DFT results

Si(100)-(2×1):H with one H on each dimer atom, etch step (*Si)SiF3 + HF(g) → *SiH + SiF4(g) (HF breaking the last Si-Si back bond; once the site has reacted with 2 HF), in-plane supercell area: 1.18 nm2
functional: transition-state theory on ωB97M-V//r²SCAN+rVV10
remark: r2SCAN+rVV10 missed its lab check on barriers
log10 of the reaction rate per free site (s⁻¹) from the gas at 1 Torr and 25 °C: -20.4
log10 of the reaction rate per free site (s⁻¹) from the gas at 1 Torr and 250 °C: -10.6
log10 of the reaction rate per free site (s⁻¹) from the gas at 1 Torr and 600 °C: -5.3
base-10 logarithm of the forward rate constant in s⁻¹ at 25 °C, with the adsorbed state as the initial state: -14.9
base-10 logarithm of the forward rate constant in s⁻¹ at 250 °C, with the adsorbed state as the initial state: -3.6